- Bi8Cd16NbSb7O48 (space group R3): r2SCANh net magnetic moment 0.0 μB/atom
- C2 Nb6 Ni3 V3 (space group Imm2): r2SCAN formation energy -0.4 eV/atom
- LaPd8Cu4 (space group I4/mmm): r2SCAN net magnetic moment 0.0 μB/atom
- L11 NiCu (space group R-3m): r2SCAN+rVV10 formation energy 0.0 eV/atom
- spinel Mg2GeO4, (100) surface plane: r2SCAN+U+rVV10 surface energy 1.9 J/m2
- Ir1 Nb1 Ta2 (space group Fm-3m): r2SCAN density 16.12 g/cm³, energy above competing phases 80 meV/atom, cohesive energy 7.81 eV/atom, states at Fermi level 0.28 per eV per atom
- Mg4CdTe5 (space group P3m1): DD-r2SCANH with spin-orbit coupling calculated band gap 2.8 eV
- Bi3 La1 Te6 (space group P21/m): HSE06 volume 36 Å³/atom